Formula & Space group & System & Functional & Remark & Result \\
\hline
monoclinic HfO$_{2}$ & P2$_{1}$/c, no. 14 & Ba$_{Hf}$-Ta$_{Hf}$ complex, spin-polarized, total moment 1 μB at charge state -2 and 2 μB at charge state -3 & DD-r2SCAN & the spin is unsure; the pair isn't bound at some charges; such barriers missed their lab check, and real ones can be far lower & classical activation energy for electron capture at charge -2, from the CC diagram 0.03 eV; non-radiative electron-capture barrier by Marcus theory, starting from charge state -2 0.03 eV \\
transition state 2 of the aqueous-phase In(OH)$_{2}$(H$_{2}$O)-NH$_{2}$ + H$_{3}$PO$_{4}$ reaction (In–N scission, cluster model of InN) & - & 3 further explicit waters, etchant at 1 mol/L, a path on which the metal first binds the new group; at this point: In-O forms & B3LYP-D4/C-PCM & - & In–N distance to the leaving group 2.203 Å; magnitude of the unstable-mode frequency 67 1/cm; indium–oxygen separation along the forming bond 2.812 Å; attack angle relative to the bond to the leaving group 77 degrees \\
zircon-type HfSiO$_{4}$ & - & Ti$_{Hf}$-V$_{O}$ complex, charge -2, spin 1, about Cs symmetry, nucleus: Si with 4 O at 1.58 to 1.65 Å, 3.16 Å from the atom with the most spin & r2SCAN on HSE06 geometries & the isotropic part lacks core polarization & isotropic ²⁹Si hyperfine parameter A$_{iso}$ -6.19 MHz; axial spin-dipolar term b of the ²⁹Si A-tensor (A∥ = a$_{iso}$ + 2b) -0.46 MHz \\
transition state of nitrogen in-diffusion at the Si–Ti-terminated TiSi(210) surface & - & axes b < c < a, 1.0 N atoms/nm², between its most stable site on the surface and that up to 2.15 Å deep & rev-vdW-DF2 & - & greatest distance moved by a host atom 0.19 Å; energy penalty for host lattice deformation 0.39 eV \\
uncoated GaN(10$\bar{1}$0) substrate & - & ordered monolayer of the phosphonic acid C7H9O3P (R-PO(OH)2 → RPO3H* + H*, R = benzyl, H* on a surface anion), 2-molecule cell, 4.06 molecules/nm² & rev-vdW-DF2 & this kind of calculation missed its lab check; such changes were mostly too negative; protons moved, so the layer isn't quite the equation's product & WF shift vs. uncoated substrate (flat-band vacuum-level step) 0.60 eV \\
clean Au(111) single-crystal surface & - & ordered monolayer of the phosphonic acid C10H6F17O3P (R-PO(OH)2 → RPO3* + H2, R = 1H,1H,2H,2H-perfluorodecyl), 1-molecule cell, 3.43 molecules/nm² & r2SCAN+rVV10 on rev-vdW-DF2 geometries & this kind of calculation missed its lab check; such changes were mostly too negative; without the herringbone reconstruction & coating-induced work function change 2.13 eV \\
uncharged 180° wall between polar domains in SnS-structured monolayer GeS & - & at +2% strain along the armchair axis with the other axis held, started between two rows, two walls per 10 cells & r2SCAN+rVV10 & not checked against measurements; the wall may be at a saddle, and functionals differ widely & DW energy E$_{DW}$ (negative if the striped state is preferred) 172.58 meV/Å; DW thickness via the steepest gradient between neighbouring rows 2.0 Å; maximum polar displacement within a domain as a fraction of the single-domain value 1.04 \\
wurtzite AlN & P63mc & C on N's site next to Hf on Al's site, charge -1, spin 1/2, about Cs symmetry, nucleus: Al with 4 N at 1.85 to 1.91 Å, 5.29 Å from the atom with the most spin & r2SCAN on HSE06 geometries & the isotropic part lacks core polarization & ²⁷Al isotropic hyperfine coupling constant 34.4 MHz; ²⁷Al anisotropic hyperfine constant b (A∥ = a + 2b) 1.62 MHz \\
adsorbed CH$_{3}$CH(CH$_{3}$)OH → adsorbed CH$_{3}$CH(CH$_{2}$)OH + adsorbed H on Ru(0001) bearing 1.9 adsorbed chd per nm² & - & 1.59 nm² cell, chd: 1,3-cyclohexadiene & harmonic transition-state theory on rev-vdW-DF2 & this method missed its lab check on clean surfaces' barriers; any barrier to entering the layer is left out; may be too fast, as any rise to the separated fragments isn't counted & log10 of the reactive sticking probability at 300 °C, assuming no blocking by the layer -3.7 \\
V_O defect in amorphous In-Zn oxide, In/Zn = 1/2 & - & sample #5 (156 atoms), Fermi level at the CBM, relative to ½O$_{2}$ & DFT-r2SCAN & a learned potential made the glass; not checked against measurements & formation energy at the most stable site in charge state +2 1.45 eV \\
Mo$_{3}$Si & Pm$\bar{3}$n, no. 223 & bound C–vacancy pair, with the vacancy on the Mo site, & DFT-r2SCAN & not checked against measurements & log₁₀(N$_{vac}$/N$_{host}$) for a trapped C fraction of 0.5 at T = 100 °C -31.5; log₁₀(N$_{vac}$/N$_{host}$) for a trapped C fraction of 0.5 at T = 400 °C -17.8; log₁₀(N$_{vac}$/N$_{host}$) for a trapped C fraction of 0.5 at T = 800 °C -11.5 \\
low-density amorphous InGaZnO$_{4}$ (4.75 g/cm³) & - & O atom (of those within 4 Å) whose 1s level changes most at an O vacancy holding one H (charge -1; with two electrons trapped on metals) & LAK ΔSCF on r2SCAN geometries & not checked against measurements; a learned potential made the glass; without the cell's charged background, about 0.2 eV higher per unit of positive charge; most sites may ionize in a larger cell; some sites aren't minima in HSE06; some sites include a lasting rearrangement of the glass; most sites are probably less stable than at charge +1 & O 1s ⟨ΔE$_{b}$⟩ over 26 sites (zero at the mean O binding energy of the film without defects) -0.64 eV; O 1s BE shift vs. the defect-free film's O mean (lowest of 26 sites) -1.40 eV; O 1s binding energy minus its mean over O atoms in the defect-free film, highest of 26 sites 0.18 eV; average O 1s BE shift for the 3 sites with 2 In and 1 Ga nearest neighbors (vs. the O mean in the defect-free film) -0.41 eV; O 1s XPS binding-energy shift from the element's average in the defect-free film (mean over the 3 sites with a bonding environment of 2 In, 1 Ga and 1 Zn) -0.51 eV \\
AlNi & Pm$\bar{3}$m, no. 221 & random substitution of aluminum by niobium, 6% of Al sites or 2.8 defects per 100 total sites, initial magnetic moments parallel & DFT-PBEsol & - & approximate Ni share of the projected DOS at the Fermi level 84 %; approximate Al share of the projected DOS at the Fermi level 7 %; approximate Nb share of the projected DOS at the Fermi level 10 % \\
PtAl2 & Fm-3m & Au on Al's site, rich limits set by the pure elements or spontaneous vacancies, ignoring other compounds & RPBE on r2SCAN geometries & not checked against measurements & defect formation energy of dissolved Au, Pt-rich chemical potentials, bulk Au reference -0.10 eV; defect formation energy of dissolved Au, Al-rich chemical potentials, bulk Au reference 1.22 eV \\
SiCl$_{2}$I* dissociation to SiCl$_{2}$* + I* on the Ti$_{5}$Si$_{3}$(0001) surface exposing both Si and Ti & - & - & rev-vdW-DF2 & the program warned about an electronic state & stretched Si-I bond length in the TS geometry (bond breaking) 4.01 Å; transition-state imaginary-mode wavenumber with immobile slab atoms, sign dropped 19 1/cm; net Bader charge of the adsorbate at the transition state -1.39 e; ΔE$_{ZPE}$‡ for the forward reaction -0.01 eV \\
zinc-blende GaAs & - & Mg$_{Ga}$-H$_{i}$ complex, charge 0, atom: As with 1 H at 1.52 Å and 3 Ga at 2.46 to 2.49 Å, 1.5 Å from the defect & r2SCAN ΔSCF & such values missed their lab check; one k-point can split like atoms by about 0.3 eV & As 3d core-level shift relative to the perfect crystal 0.70 eV; initial-state As 3d binding-energy shift with respect to the pristine crystal 0.52 eV; screening contribution to the As 3d binding-energy shift with respect to the pristine crystal 0.18 eV \\
4H-SiC & P6$_{3}$mc, no. 186 & B$_{C}$-Mg$_{Si}$ complex, 4H polytype, charge -2, spin 1/2, on the quasi-cubic site of C and the quasi-cubic site of Si, about C3v symmetry, nucleus: Si with 4 C at 1.89 to 1.91 Å, 2.89 Å from the atom with the most spin & DD-PBE0 on HSE06 geometries & the isotropic part lacks core polarization & isotropic ²⁹Si hyperfine parameter A$_{iso}$ -21.1 MHz; axial spin-dipolar term b of the ²⁹Si A-tensor (A∥ = a$_{iso}$ + 2b) -0.26 MHz \\
uncoated RuAl(110) substrate & - & ordered monolayer of the carboxylic acid C9H18O2 (R-COOH → RCOO* + ½ H2, R = octyl), 2-molecule cell, 3.19 molecules/nm² & BEEF-vdW on rev-vdW-DF2 geometries & this kind of calculation missed its lab check; r2SCAN+rVV10's magnetism here may be an artefact; such changes were mostly too negative & coating-induced work function change -1.18 eV \\
rock-salt MgO & - & Ti$_{Mg}$-V$_{Mg}$ complex, most stable configuration of each charge state & DFT-r2SCAN & not checked against measurements & Ω$_{rel}$ for q = -2 with E$_{F}$ at the valence-band maximum 7.6 Å³; relaxation volume ΔV$_{rel}$ of the -2 charge state, Fermi energy at the conduction band edge -12.0 Å³ \\
MoF$_{6}$ adsorption on clean Ia-3 Y$_{2}$O$_{3}$(111) & - & adsorbed as the whole molecule, 0.52 per square nanometre & rev-vdW-DF2//r2SCAN+rVV10 & not checked against measurements; at best metastable, as a reacted form is lower in r2SCAN+rVV10 & adsorption energy (negative if bound) -2.84 eV \\
bare W(110) & - & O atom (in CO; bonded to C, and to 2 W of the surface) of reacted COS (split into CO (on W) and S (on W)), coverage 0.88 per nm² & r2SCAN+rVV10 & other products may be lower & O–C bond length 1.28 Å; minimum O–W bond distance to the substrate 2.28 Å; maximum O–W bond distance to the substrate 2.36 Å; z − z(top heavy atom of the adsorbate-free surface) 1.9 Å \\
Ir(111), with a quarter layer of O in fcc hollows (2×2) & - & surface Ir atom (bonded to 9 Ir, and to Br of the adsorbate; 1.2 Å below the adsorbate-free surface's top heavy atom; one of 2 alike) beside intact adsorbed TiBr4, coverage 0.98 per nm² & PBEsol ΔSCF on r2SCAN+rVV10 geometries & its lab check passed, but had no case like this; at best metastable, as a reacted form is lower; a bond of the surface opens & Ir 4f7/2 core-level binding energy relative to E$_{F}$ (calibrated against one experimental peak) 60.46 eV; iridium 4f7/2 core-electron binding energy shift (ΔCEBE) from the same level in the substrate -0.35 eV \\
amorphous 1:3:6 indium-gallium-zinc oxide & - & O atom (bonded to 1 In, 1 Ga and 1 Zn; 2.95 Å from the defect) at an O vacancy (charge 0; the missing O was bonded to 1 Ga and 3 Zn; nearest metals Zn at 1.5 Å, Ga at 1.6 Å, Zn at 2.0 Å, Zn at 2.7 Å and Zn at 3.5 Å) & DFT-r2SCAN & not checked against measurements; a learned potential made the glass; with the core hole its sign may differ & initial-state O 1s core-level binding energy shift relative to the O average in the defect-free film -0.48 eV; initial-state chemical shift of the O 1s XPS binding energy from the same atom's defect-free value -0.16 eV \\
ScF3(100) at its sixfold site & - & reaction Sc(OCH3)* + F* + CH3OH(g) → Sc(OCH3)2* + HF(g) at a top Sc atom (originally bonded to 6 F), 1.62 nm² cell & r2SCAN+rVV10 & not checked against measurements & reaction energy of ligand uptake 0.50 eV \\
near-interface V_As in a pseudomorphic In$_{0.5}$Ga$_{0.5}$P/GaAs(001) heterostructure & - & 2.1 Å deep in GaAs, measured from interface 1, 4-fold coordinated by Ga & DFT-HSE06 & one site in one model; one charge is only metastable; includes a wider rearrangement of the stack; this method missed its lab check; includes rebonding & optical (vertical) defect level for charge -1 → -2, referenced to the valence band edge of GaAs 1.61 eV; reorganization energy in the final charge state, q = -1 → -2 0.33 eV; optical (vertical) defect level for charge -2 → -1, referenced to the valence band edge of GaAs 0.60 eV; reorganization energy in the final charge state, q = -2 → -1 0.68 eV; ΔQ (-1/-2) 15.9 amu^½ Å \\
diffusion of the interstitial H along the Σ5 (210)[001] symmetric tilt grain boundary in fluorite NiSi2 & - & - & DFT-r2SCAN & not checked against measurements & migration barrier E$_{m}$, [001] direction 1.05 eV; migration barrier E$_{m}$, [1$\bar{2}$0] direction 1.21 eV; lowest-direction migration energy relative to bulk 0.78 eV; migration barrier in the easiest direction minus the bulk's, plus the segregation energy -0.61 eV \\
protolytic elimination of HF from ZrF$_{3}$I + HI to form ZrF$_{2}$I$_{2}$ in the gas phase & - & - & transition-state theory with Eckart tunneling on ωB97M-V//ωB97X-D3(BJ) & this method missed its lab check on rates & log₁₀[k$_{∞}$(100 °C)/(cm³ molec⁻¹ s⁻¹)] -18.9; log₁₀[k$_{∞}$(200 °C)/(cm³ molec⁻¹ s⁻¹)] -17.7; log₁₀[k$_{∞}$(300 °C)/(cm³ molec⁻¹ s⁻¹)] -16.9; log₁₀[k$_{∞}$(400 °C)/(cm³ molec⁻¹ s⁻¹)] -16.3 \\
fluorinated α-Al2O3(0001), with 15.3 bridging F per nm² & - & band of the antisymmetric Al-F stretch of F bonded to two Al (mixed with the Al-F stretch of F bonded to two Al; the higher in wavenumber of 2 such; 2 modes per cell), simulation cell of 1.4 nm² & r2SCAN+rVV10 & such values missed their lab check in r2SCAN+rVV10 & lowest harmonic normal-mode frequency within the band 572 1/cm; highest harmonic frequency in the band 584 1/cm \\
ZrSi$_{2}$ & Cmcm, no. 63 & vacancy-mediated migration of Ni, replacing Zr, paired with a vacancy on the Zr sublattice, axis lengths c < a < b & PBEsol on r2SCAN geometries & the same calculation in r2SCAN missed its lab check & activation energy of diffusion at a fixed vacancy concentration 3.39 eV \\
hydroxylated α-cristobalite SiO$_{2}$(101) with 4.9 single silanols per nm² & - & reaction O-Sb(OEt)2* + Te(SiMe3)2 → O-Sb(OEt)(Te(SiMe3))* + SiMe3(OEt) (ligand swap with a co-reactant; following O-H* + Sb(OEt)3 → O-Sb(OEt)2* + EtOH; the grafted Sb is bonded to one O of the surface), surface supercell of 1.63 nm² & ωB97M-V//r2SCAN+rVV10 & not checked against measurements; includes a rearrangement after desorption & E$_{des}$ of the gaseous product -0.13 eV \\
gas-phase protolysis Ru(Me-amd)2(CO)2 + H2O2 → Ru(Me-amd)(OOH)(CO)2 + HMe-amd & - & HMe-amd: N,N'-dimethylacetamidine, Me-amd: N,N'-dimethylacetamidinate & PW6B95-D3(BJ)//ωB97X-D3(BJ) & the same calculation in ωB97M-V missed its lab check on transition metals' reaction enthalpies & ΔH of reaction at 298 K 61.8 kJ/mol \\
aqueous-phase acidic hydrolysis of the silicon–nitrogen bond by H$_{3}$O⁺ in silicon nitride modeled as the Si(NH$_{2}$)$_{3}$-NH$_{2}$ cluster & - & microsolvated by 2 extra waters, 1 mol/L etchant, associative route & LC-ωPBE-D3(BJ)/SMD//B3LYP-D4 & this method missed its lab check & free energy of the pre-reaction complex with respect to the isolated reactants at 25 °C -37.9 kJ/mol; activation free energy from the separated reactants to the first transition state (Si–O bond formation) at 25 °C -22.4 kJ/mol; free-energy difference at 25 °C (first intermediate, an adduct, minus separated reactants) -36.3 kJ/mol; G$_{rel}$ of the 2nd TS (3 H transfers, T = 25 °C, zero at isolated reactants) -26.8 kJ/mol; Gibbs free energy of the second intermediate (adduct) relative to the separated reactants at 25 °C -107.7 kJ/mol; Gibbs energy ΔG of the Si–N bond-breaking transition state TS3 at 25 °C referenced to infinitely separated reactants -68.7 kJ/mol \\